{"compound": "F-substituted H:Si(100)-(2×1) (6.8 F/nm² replacing H, originally one H per dimer atom)", "system": "recoil ejection of SiF from the surface, SiF recoiling as a unit along the outward normal, bound to the surface by 3 Si–Si bonds, its Si initially 1.51 Å below the uppermost atom, 1.18 nm² supercell at 0 K", "method": "PBEsol on r2SCAN geometries", "remark": "the same calculation in r2SCAN missed its lab check on differences between elements' cohesive energies", "frozen-atom removal energy (to take neutral SiF far away with every atom frozen) [eV]": 6.13}